Simulation summary

Within r²SCAN+rVV10, 2D α-In2Se3-like AlGaSeTe2 with the bottom-to-top atomic sequence Te-Al-Se-Ga-Te (polar starting point (bottom metal in tetrahedra, top metal in octahedra), relaxed) (remark: not checked against measurements; the polar form is unstable; another form is lower than the polar one) is found to have a Al-Se distance (Al with 4 neighbors) of 2.31 Å, a Al-Te distance (Al with 4 neighbors) of 2.65 Å, a Ga-Te distance (Ga with 6 neighbors) of 2.70 Å and a Ga-Se distance (Ga with 6 neighbors) of 2.81 Å.